Computed values

HSE06-D3(BJ)//r²SCAN+rVV10 run on amorphous SiO2 with 4.1 F per nm², etch step (*O)SiF3 + H(g) → *O• + SiHF3(g) (H• breaking the last Si-O back bond, from the Si side; once the site has reacted with 2 HF), at a site where one Si atom starts bonded to F at 1.56, F at 1.57, F at 1.57, O at 1.60 Å, 1.45 nm² cell (remark: not checked against measurements; one patch of a glass that a learned potential made; one site of one small amorphous model; the surface is metastable, as it has a lower form) finished: adsorption energy before reaction (negative if bound) = -0.04 eV
r²SCAN+rVV10 run on bare Ge(100), with buckled dimers (p(2×2)), reaction SiH2(NEt2)2 → SiH2(NEt2)* + NEt2* (dissociative adsorption), 1.28 nm² cell (remark: not checked against measurements) finished: adsorption energy before reaction (negative if bound) = -1.41 eV, reaction energy (from the separated reactants to the product) = -1.31 eV, reaction energy (from the separated reactants to the product, at the best site found) = -1.54 eV
HSE06-D3(BJ)//r²SCAN+rVV10 run on (100) silicon with a 2×1 dimer reconstruction and every dimer atom singly Cl-terminated, etch step (*Si)2(*SiCl)CCl + HCl(g) → (*Si)2CHCl + *SiCl2 (HCl breaking the C-Si dimer bond; C in place of the reacting Si atom), 1.18 nm² cell (remark: not checked against measurements) finished: adsorption energy before reaction (negative if bound) = -0.16 eV, reaction energy (from the separated reactants to the product) = -1.43 eV